First-principles data

Crystal	Space group	Functional	Remark	Alloy formation enthalpy from the C2/m parent compounds Pb4S3Te and Pb4Se3Te [meV per atom]
ordered PbSe0.25S0.5Te0.25	C2/m	DFT (LDA)	doubtful: it includes the strain energy of another functional's geometry	-2.150